ScCr2As3 [R3m] was studied in r2SCAN+rVV10, where its volume per atom equals 17.8 Å³ per atom.
FeSi3 [Cmcm] was studied in r²SCAN, where its volume per atom equals 13.2 Å³ per atom.
BaS3O9 [Imm2] was studied in HSE06, where its volume per atom equals 20.3 Å³ per atom.
InZrN [P3m1] (spin-paired calculation) was studied in r²SCAN, where its volume per atom equals 16.8 Å³ per atom.
Within r2SCANh, SiB5C [Cm] is found to have a volume per atom of 8.4 Å³ per atom.
Within r2SCAN+rVV10, BiMoS3 [P1] is found to have a volume per atom of 22.2 Å³ per atom.
Ru2O3(SO3) [P-1] was studied in r2SCAN+rVV10, where its volume per atom equals 12.1 Å³ per atom.
Within r²SCAN, La2AgIn [Fm-3m] is found to have a volume per atom of 29.8 Å³ per atom.